DFT results

* LaPt2Sb2(100) surface [#11], top layer Sb, then LaPtSb: r2SCAN specific surface energy 0.70 J/m2
* CsCl-type MnZn(111) surface, top layer a half-occupied layer of Zn, then Mn: r2SCAN specific surface energy 1.69 J/m2
* olivine-type dicalcium germanate(100) surface, top layer Ca, then 2 O: r2SCAN specific surface energy 0.98 J/m2
* ordered Hf0.5Zr0.5O2(114) surface [#88], top layer a half-occupied layer of O, then a half-occupied layer of O and HfZr: r2SCAN specific surface energy 1.26 J/m2
* ZrIrSn(10-10) surface [#189], top layer Zr, then Ir: r2SCAN specific surface energy 1.71 J/m2
* ScTeSe(010) surface [#63], top layer Te, then ScSe: r2SCAN+rVV10 specific surface energy 0.74 J/m2
* VS [P63/mmc], (21-30) surface, ending in S over 2 V, S and S: r2SCAN specific surface energy 1.41 J/m2
* CrNb4S8(10-10) surface [#194], top layer a half-occupied layer of Nb, then 2 S, 2 S, CrNb2, 2 S, 2 S, 2 Nb and 2 S: r2SCAN specific surface energy 1.15 J/m2
* BeAs2(11-1) surface [#15], top layer Be3As3, then 4 As: r2SCAN specific surface energy 0.71 J/m2
* Sr5InGe2(101) surface [#140], top layer a half-occupied layer of In, then Sr: r2SCAN specific surface energy 0.72 J/m2
* NiSb2 [Pnnm], (010) surface, ending in Sb over Ni: r2SCAN specific surface energy 0.85 J/m2
* Ti3AlC(110) surface [#221], top layer a half-occupied layer of Ti, then TiAlC: r2SCAN specific surface energy 2.59 J/m2
* Cu(SCN)2 (copper dithiocyanate) [#2], (101) surface plane, top layer Cu(SCN)2, then Cu(SCN)2: r2SCAN+rVV10 specific surface energy 0.16 J/m2
* ordered Mg0.5Cd0.5O(10-14) surface [#166], top layer O, then MgCd: r2SCAN specific surface energy 0.84 J/m2
* LuNi4Au(100) surface [#216], top layer a half-occupied layer of Au, then 2 Ni: r2SCAN specific surface energy 2.05 J/m2
* FeCo5Al6(100) surface [#65], top layer FeCo5Al6, then FeCo5Al6: r2SCAN specific surface energy 2.35 J/m2
* SrGe2O5(110) surface [#15], top layer O, then Sr: r2SCAN specific surface energy 0.98 J/m2
* alpha-PdBi2(100) surface [#12], top layer Bi, then Bi and Pd: r2SCAN specific surface energy 0.31 J/m2
* ThTe [Pm-3m], (111) surface, ending in half a plane of Th over Te: r2SCAN+rVV10 specific surface energy 1.31 J/m2
* Fe3Si4(010) surface [#12], top layer Fe3Si4, then Fe3Si4: r2SCAN specific surface energy 1.85 J/m2
* U2RhIn8(113) surface [#123], top layer 2 In, then UIn: r2SCAN specific surface energy 1.02 J/m2
* FeGa2Se4(001) surface [#82], top layer a half-occupied layer of Ga, then 2 Se: r2SCAN specific surface energy 0.63 J/m2
* YNi2Si2(101) surface [#139], top layer a half-occupied layer of Y, then Ni: r2SCAN specific surface energy 1.97 J/m2
* Cr3SnN(110) surface [#115], top layer a half-occupied layer of Cr, then CrSnN: r2SCAN specific surface energy 1.34 J/m2